Gd2W3O12 in C2/c, temperature: 300 by Boltzmann equation in r2SCAN -> average phonon linewidth-to-frequency ratio at room temperature from the Boltzmann transport equation with r2SCAN 2.74 %, ratio of coherence conductivity κ_c to total lattice thermal conductivity κ_L at room temperature (BTE with the r2SCAN functional) 21.05 %
Nb4Co2N in Fd-3m by r2SCAN -> compression modulus 231 GPa